DFT results

When the band of the Si-O stretch of OH bonded to Si (the lower in wavenumber of 2 such; one mode per cell) at the reacting site after the step O-SiMe3* + ZrCp(NMe2)3 → O-Zr(C5H5)(NMe2)2* + SiMe3(NMe2) (earlier: SiMe3(NMe2) binds at O-H and loses NMe2 as HNMe2) on α-cristobalite SiO2(101) with 4.9 single silanols per nm² (1.6 nm² cell) is calculated with r2SCAN+rVV10 (remark: not checked against measurements; the product may have lower forms), the infrared band strength per cell for out-of-plane polarisation is 30 km/mol.